crystal  symmetry  case  theory  result
Lu2Dy3Te7  C2/m, No. 12  -  DFT (r2SCAN)  density 7.65 g/cm³; energy above competing phases 51 meV/atom; states at Fermi level 0.16 per eV per atom
RbCN3H4  Pnma, No. 62  -  the study of doping limits (r2SCAN+rVV10, against HSE06's band edges)  n-type doping limit below the conduction-band bottom 2.25 eV
Bi2OS2  P4/nmm, No. 129  -  r2SCAN+rVV10  shear modulus 31 GPa; Young's modulus 82 GPa
Fe2Li3F7  C2/c, No. 15  -  r2SCAN+U  largest atomic moment 3.41 μB; magnetisation 0.00 T; lead of parallel spins over the best other order -9 meV per magnetic atom
Ga2Sr3O6  R-3, No. 148  -  hybrid DFT (HSE06)  calculated band gap 4.44 eV
Ca2SrO3  P-3m1, No. 164  -  DFT (r2SCAN)  formation energy -3.11 eV/atom
Nb2ZrZnO8  P2, No. 3  (120) face  DFT (r2SCAN)  surface energy 1.11 J/m2
Rb2WO8  P21/c, No. 14  -  r2SCAN+rVV10  magnetic moment 0.00 μB/atom